We ran RPBE on Zn at the Σ9 (114)[1-10] symmetric tilt grain boundary in fcc Ir (one solute atom per 1.25 nm²) (remark: the same calculation in r2SCAN missed its lab check) and found that its lowest segregation energy, referenced to a substitutional site in bulk Ir (negative values favour segregation) is -0.47 eV.